First-principles data

Ni3RhZn (P2_1/m, No. 11) / DFT (r2SCAN) / formation energy: -0.08 eV per atom
Zr5Fe (C2/m, No. 12) / DFT (r2SCAN) / bulk modulus: 97 GPa
Sc3Pd2Al9 (Immm, No. 71) / DFT (r2SCAN) / width of hyperbolic range: 0.00 eV / mean interband ε2 from 800 to 2500 nm: 40
Li5NCl2 (R-3m, No. 166) / GW (G0W0 from r2SCAN) / calculated band gap: 4.01 eV
WNi12Ga3 (P4/mmm, No. 123) / DFT (r2SCAN) / resistivity times mean free path along worst axis: 65.2 ×10⁻¹⁶ Ω m² / spin polarisation of current: 18 %
CsFe(SeO4)2 (P-3m1, No. 164) / r2SCAN+U / density: 3.63 g/cm³
SrPtZn4 (P-6m2, No. 187) / DFT (r2SCAN) / colour CIELAB (L*): 84 / colour CIELAB (a*): -2 / colour CIELAB (b*): 11 / colour CIELAB (C*): 11
Hf5Sn3S (P6_3/mcm, No. 193) / DFT (r2SCAN) / colour CIELAB (L*): 75 / colour CIELAB (a*): 1 / colour CIELAB (b*): 3 / colour CIELAB (C*): 3
Cu3SiO4 (I-42m, No. 121) / DFT (r2SCAN) / density: 5.34 g/cm³
CaPdBi2 (P4/nmm, No. 129) / r2SCAN+rVV10 / mean Bader charge (Ca): 1.38 e / mean Bader charge (Pd): -0.68 e / mean Bader charge (Bi): -0.35 e
HfCuSn (P6_3mc, No. 186) / DFT (r2SCAN) / mean interband ε2 from 800 to 2500 nm: 24
CeI3Br (Cmcm, No. 63) / r2SCAN+rVV10 / field gradient Vzz (Br): 6.05 ×10²¹ V/m² / field gradient's asymmetry (Br): 0.16 / quadrupole coupling size (Br): 45.2 MHz / highest NQR line (Br): 22.7 MHz